PBE gives WMo₂ [I4/mmm] a DOS near E_F (about ±0.2 eV) of 0.557 states/eV per atom and a Fermi velocity averaged over the Fermi surface of 7.274 10⁵ m/s.
LAK gives TiGeO₄(0 1 0) surface [Cmmm] (9.8 Å thick film) an IP of 7.83 eV.
SevenNet-0 (machine-learned potential) gives a F-for-C substitution in ordered Hf₀.₅Zr₀.₅C [R3̄m] (substituted fraction x = 1/14) a substitution energy of -3.32 eV.
MACE-MPA-0 (machine-learned potential) gives a Ge-for-Ga substitution (site 3 of 6) in Ga₃AsSb₂ [Pm] (substituted fraction x = 1/12) a substitution energy of 0.75 eV.
PBEsol+D3(BJ) gives a Cd-for-Al substitution (next to 12 Al) in CuAl₃ [P4/mmm] (substituted fraction x = 1/24) (remark: doubtful: it includes the strain energy of another functional's geometry) a substitution energy of 0.69 eV.
optB88-vdW gives ZrNbZn₂(0 1 0) surface [Amm2] (4.7 Å thick film) (remark: doubtful: it includes the strain energy of another functional's geometry) a γ_surf of 1.79 J/m2.
LDA predicts that PtNiGeSi(1 1 0) surface [Pmc2₁] (9.1 Å thick film) has a γ_surf of 1.60 J/m2.
LDA gives a neutral Se-on-S antisite (site 2 of 3) in TiSn₂S₃Se₃ [P3m1] (36-atom supercell) a calculated HOMO-LUMO gap of 0.096 eV.